Computed values

With rev-vdW-DF2, we obtain for hexagonal SnTa (P6_3/mmc) a density of states within about 0.2 eV of the Fermi level of 1.165 states/eV per atom and a mean Fermi velocity of 2.945 10⁵ m/s.
With DFT-PBE, we obtain for a 2D sheet of NbSeTe a density of states within about 0.2 eV of the Fermi level of 0.879 states/eV per atom.
Calculations on cubic FePb2TeO6 (Fm-3m) with WC (remark: doubtful) yield a density of states within about 0.2 eV of the Fermi level of 0.131 states/eV per atom and a spin polarisation near the Fermi level of -75.74 %.
Calculations on WC-type molybdenum phosphide with rSCAN yield a density of states within about 0.2 eV of the Fermi level of 0.361 states/eV per atom and a mean Fermi velocity of 6.604 10⁵ m/s.
Calculations on orthorhombic CuW (Pmma) with DFT-PBEsol yield a density of states within about 0.2 eV of the Fermi level of 0.607 states/eV per atom, a mean Fermi velocity of 4.583 10⁵ m/s, a Drude plasma energy (mean over directions) of 5.760 eV and a resistivity times mean free path, ρλ (mean over directions) of 8.317 10⁻¹⁶ Ω m².
Calculations on trigonal CuHgSTe (P3m1) with PBE+D4 yield a density of states within about 0.2 eV of the Fermi level of 0.439 states/eV per atom and a mean Fermi velocity of 4.600 10⁵ m/s.
Calculations on bcc elemental silver with DFT-PBEsol yield a density of states within about 0.2 eV of the Fermi level of 0.278 states/eV per atom, a mean Fermi velocity of 13.74 10⁵ m/s, an elastic constant C11 of 109.7 GPa, an elastic constant C12 of 120.3 GPa and an elastic constant C44 of 70.63 GPa.
Calculations on orthorhombic WNb2RuC4 (Pmm2) with SCAN yield a density of states within about 0.2 eV of the Fermi level of 0.369 states/eV per atom.
Calculations on trigonal VSnS3Se (P3m1) with DFT-PBE yield a density of states within about 0.2 eV of the Fermi level of 0.539 states/eV per atom, a spin polarisation near the Fermi level of -33.68 % and a largest spin moment on one atom of 0.327 μB.
With DFT-PBEsol, we obtain for monoclinic NiCoFe2B4 (Pm) (under biaxial strain of -1% in the (100) plane) a density of states within about 0.2 eV of the Fermi level of 0.490 states/eV per atom, a spin polarisation near the Fermi level of -58.15 %, a largest spin moment on one atom of 0.680 μB, an energy relative to the unstrained cell of 2.414 meV/atom and a mean in-plane stress, positive in tension of -5.278 GPa.
With DFT (LDA), we obtain for hexagonal manganese(II) sulfide (MnS) (P6_3mc) (at a pressure of 2 GPa) (remark: doubtful) a density of states within about 0.2 eV of the Fermi level of 0.754 states/eV per atom and a mean Fermi velocity of 2.559 10⁵ m/s.
With DFT-PBEsol, we obtain for cubic TiYO3 (Pm-3m) (in the unit cell of YAlO3) a density of states within about 0.2 eV of the Fermi level of 0.301 states/eV per atom.